{"formula": "CaSrSi", "sg": "F-43m", "xc": "HSE06", "theoretical bandgap energy [eV]": 0.94}